Computed values

[HSE06@PBE] ordered W0.25Mo0.75S2 (No. 8), two-dimensional (2D) nanosheet, 2 monolayers: theoretical bandgap energy = 1.74 eV
[DFT (PBEsol)] CuPt-type GaAs0.5Sb0.5(11-20) surface, 8.3 Å slab: mean nearest-neighbour distance = 2.491 Å, distance between the top and bottom atomic planes of the slab = 7.177 Å, minimum interatomic distance = 2.434 Å